Simulation summary

Within r2SCAN meta-GGA, interstitial oxygen in cubic diamond (carbon) (electrically neutral) (remark: rough, as an atom is too loosely held to be harmonic) is found to have an O self-force constant along the softest principal axis of 5.1 eV/Å², an on-site force constant of O along the intermediate principal axis of 30.9 eV/Å² and a largest eigenvalue of the on-site force-constant matrix of O of 148 eV/Å².
An oxygen substitutional on phosphorus in cubic gallium monophosphide (net charge -1 e) was studied in DFT (PBEsol) (remark: from a small supercell, whose images affect the defect strongly), where its diagonal element of the isotropic on-site force-constant matrix of O equals 3.7 eV/Å².